Q: What does r²SCAN give for Mn4CoRhGe4 (Pmm2)?
A: The highest magnetic moment on any atom is 3.67 μ_B, the spontaneous magnetization is 0.00 T, the absolute spin polarisation at the Fermi level is 0.0 % and the energy of the lowest non-ferromagnetic order relative to the ferromagnetic state is -23 meV per magnetic atom.